Computed values

Crystal & Symmetry & Case & Functional & Remark & Result \\
\hline
Pt3Au3Zn2Al4 & P-3m1 & (01-13) surface & r²SCAN & - & E_vac − E_F 4.77 eV \\
2H-WSeS & #186 & - & optB86b-vdW & - & atomic volume 19.2 Å³ per atom \\
Li7Ga3C18 & #156 & - & r²SCAN+rVV10 & - & magnetic moment per atom 0.00 μ_B/atom \\
GdIn13Se21 & #146 & - & r²SCAN+rVV10 & - & atomic volume 27.8 Å³ per atom \\
KTi2O4 & #59 & - & r²SCAN & - & density ρ 3.37 g/cm^3; signed distance to the hull of all other phases (positive above) 3 meV atom⁻¹; cohesive energy of the solid 6.10 eV per atom \\
ErSi & #63 & - & r²SCAN & 4f moments left out & magnetic moment per atom 0.00 μ_B/atom \\
Rb3Zn4GaF12 & #107 & - & r²SCAN+rVV10 & - & atomic volume 13.5 Å³ per atom \\
CaYSi2Te6 & #4 & (10-1) surface plane & r²SCAN+rVV10 & - & E_surf 0.38 J/m^2 \\
GeNb2O6 & C2/c & - & PBEsol & - & magnetic moment per atom 0.00 μ_B/atom \\
HfTa2SiB4 & P-6m2 & - & PBEsol & - & bulk modulus 258 GPa \\
Al8NbMo3N16H8 & #194 & (0001) surface plane & r²SCAN & - & *H2O adsorption energy ΔE from r2SCAN -0.15 eV \\
AgCo2Se4 & #227 & - & r²SCAN+rVV10 & - & bulk modulus 97 GPa \\
SiNF & #29 & - & r²SCAN & - & density ρ 2.82 g/cm^3; signed distance to the hull of all other phases (positive above) -28 meV atom⁻¹; cohesive energy of the solid 5.63 eV per atom \\
Sc6Ni15Si7 & #160 & - & r²SCAN & - & magnetic moment per atom 0.00 μ_B/atom \\
WRuPd & #166 & - & PBEsol & - & modulus of elasticity in shear 121 GPa; tensile modulus 317 GPa \\
BaAg2GeS4 & #121 & (001) surface plane & r²SCAN & - & E_surf 0.35 J/m^2 \\